DFT results

HSE06 ΔSCF on HSE06+D3(BJ) geometries gives an O atom (bonded to 3 Hf at 2.03 to 2.18 Å; 2.7 Å from the defect's centre; 6.3 Å into the amorphous HfO2 from the other interface) at interstitial H (charge -1; 6.6 Å into the amorphous HfO2 from the interface) in a stack of HfO2 (amorphous) on WSe2 (monolayer) (remark: atoms' shifts narrowly missed their lab check; one small model of the interface; includes a wider rearrangement of the stack) a ΔEB(O 1s) relative to the same atom in the defect-free system of -0.10 eV.

PBEsol on r2SCAN geometries predicts that interstitial Co diffusion in Ni3Si (trinickel silicide) (Pm-3m, No. 221) has a m_Co, lowest-energy state of 0.3 μB.

rev-vdW-DF2 with HSE06 band edges predicts that a substitutional C impurity at the Sb site (C_Sb) in ordered AlSb0.5As0.5 (P-4m2, No. 115) (ordered structure, atoms exchanged with the bulk elements) (remark: not checked against measurements) has a formation energy ΔEf with the Fermi level at the center of the bandgap of 0.84 eV and a stable charge state q at midgap EF of -1 e.

HSE06 on r2SCAN geometries predicts that a Zn atom (bonded to 4 O; 2.35 Å from the defect) at interstitial H (charge +1; as a hydroxyl; nearest metals Ga at 2.3 Å, Ga at 2.3 Å, Zn at 2.4 Å, Ga at 2.7 Å and Zn at 3.0 Å) in amorphous gallium-zinc oxide (1:1 Ga:Zn) (remark: such values missed their lab check; a learned potential made the glass; includes a lasting rearrangement of the glass; the sign means little, as η is near 1) has a nuclear quadrupole coupling constant C_Q of ⁶⁷Zn of 14.3 MHz.

RPBE on r2SCAN+rVV10 geometries predicts that a shorted thin-film capacitor of wurtzite-structured Zn0.67Mg0.33O(0001) with N-terminated HfN(111) as top and bottom electrodes (single-domain film of 8 cation layers, zigzag-chain ordering of the minority cation, abrupt interfaces, rocksalt HfN coherently strained to the film) (remark: the same calculation in r2SCAN+rVV10 missed its lab check; an electrode reconstructed; a band edge is near the Fermi level in r2SCAN+rVV10, so carriers may spill into the film; includes any change in the interface's bonding) has a switching-induced shift of the electron injection barrier (P away from minus toward the electrode) of 0.60 eV.

HSE06 on r2SCAN geometries predicts that P63mc 4H-SiC with 2.78% Zn occupancy of the C sublattice (1.3×10²¹ cm⁻³) (neutral dopant in a periodic supercell, hexagonal site with 4 Si neighbors, undoped r2SCAN lattice parameters, 3m site symmetry, without SOC) (remark: not checked against measurements) has a calculated band gap Eg of the undoped host of 3.137 eV.

ωB97M-V//ωB97X-D3(BJ) predicts that the gas-phase dissociative ionization e⁻ + MnCp(CO)(N2) → MnCp(CO) + N2⁺ + 2 e⁻ (remark: not checked against measurements; a ground state's spin is unsure) has a thermochemical threshold Eth(0 K) of 16.10 eV.

r²SCAN gives the S–Mg complex (S_N–Mg_Ga) in GaN (gallium nitride) (defect charge of 0) a mean Bader charge on 3 N atoms at 2.4 Å from the defect centre of -1.73 e, a mean Bader charge on 3 Ga atoms at 2.9 Å from the defect centre of 1.55 e, a mean Bader charge on 4 Ga atoms at 3.3 Å from the defect centre of 1.62 e, a mean Bader charge on 3 Ga atoms at 3.8 Å from the defect centre of 1.60 e, a net atomic charge from Bader analysis for one N atom 3.9 Å from the center of the defect of -1.65 e and a net atomic charge from Bader analysis for one Ga atom 4.5 Å from the center of the defect of 1.63 e.

PBE0-D3(BJ)//ωB97X-D3(BJ) gives the gas-phase ligand exchange SiH3N(CH3)2 + SiH(CH3)3 → SiH4 + Si(CH3)3(N(CH3)2) (remark: not checked against measurements) a ΔH‡ (298 K, singlet path, vs. separated reactants) of 103.7 kJ/mol.

r2SCAN+rVV10 gives the ligand transfer F* + SiCl3(CH3) → Cl* + SiFCl2(CH3), which hands Cl to a top Zr atom (originally bonded to 5 F and 3 O) on m-ZrO2(-111) fluorinated to 18.0 F per nm² (simulation cell with a 1.33 nm² cross-section parallel to the surface) (remark: the starting site has a lower form; the surface is metastable, as it has a lower form) a Bader charge of the reacting F atom in the activated complex of -0.81 e, a Bader charge of the reacting Si atom in the activated complex of 2.97 e and a Bader charge of the reacting Cl atom in the activated complex of -0.68 e.

r2SCAN+rVV10 predicts that Mn 5-atom cluster supported on TiN(111) with a complete O layer occupying the next layer of N sites (most stable isomer not lying flat on the surface) (remark: an idealized termination) has a d_min(Mn-Mn) in the cluster of 2.62 Å, a distance to the nearest surface O atom of 2.04 Å, a Bader charge transfer from the cluster to the support (positive when the cluster loses electrons) of 3.63 e, a net Hirshfeld spin moment of the cluster of 5.2 μB and a cluster–substrate binding energy excluding the relaxation of the detached cluster (positive = bound) of 8.34 eV.

r2SCAN+rVV10//rev-vdW-DF2 gives H loss from SiH2Cl2* to give SiHCl2* and H* on the Si-terminated (10-12) facet of NbSi2 already carrying 5.2 I adatoms per nm² (1.53 nm² of surface per periodic cell) (remark: the same calculation in rev-vdW-DF2 missed its lab check on clean surfaces' barriers; the layer rearranges into a higher form than its reference, and a lower one may exist; the barrier may be far too high, as the top wasn't joined to the reactant; any barrier to entering the layer is left out; no saddle, as the path falls straight to the products) a top of the proposed energy profile, with the gas-phase reactant as the zero of energy of -0.11 eV.

ωB97M-V/SMD//B3LYP-D4 gives the aqueous cleavage of the Zn-O bond of Zn(OH)(H2O)2-OIn(OH)2(H2O) (a cluster model of an oxide of In, Ga, Zn or Sn, such as IGZO or ITO) by HF with H3O⁺ (microsolvated by 3 additional H2O, c(preassociated etchant) = 1 mol/L, entering ligand first adds to the metal center) (remark: this method missed its lab check; the change with temperature is unreliable; the metal has fewer neighbors than in many solids, so may react far more easily than its film; the metal may hold too few waters; ωB97M-V's barriers on metals are below measured ones; forms with a further bridge, which can be much lower, were left out) a log10 k (Eyring, per bond, k in s⁻¹, 80 °C, 1 M preassociated etchant) of 7.5.

RPBE//rev-vdW-DF2 gives CCHCHCHCCHCHC* → CHCHCHC* + CCHCHC* on Rh(111) precovered with 6.0 O atoms/nm² (1.01 nm² of surface per periodic cell) (remark: not checked against measurements; the layer rearranges into a higher form than its reference, and a lower one may exist) an energy change of the surface reaction, each species adsorbed on its own of 0.30 eV.

r2SCAN-D4//ωB97X-D3(BJ) gives the gas-phase dissociative electron attachment e⁻ + AsH(NEt2)2 → AsH(NEt2)⁻ + NEt2 (remark: not checked against measurements) a thermochemical threshold Eth(0 K) of 1.05 eV.

r2SCAN+rVV10 on rev-vdW-DF2 geometries predicts that an ordered monolayer of the carboxylic acid C12H25NO2 (R-COOH → RCOO* + H*, R = 11-aminoundecyl, H* on a surface anion) on pristine (10-10) surface of wurtzite ZnO (areal density 4.47 nm⁻², 3-molecule supercell) (remark: this kind of calculation missed its lab check; such changes were mostly too negative) has a surface-dipole contribution to the work function change on coating (vacuum-level step, no band bending) of -1.01 eV.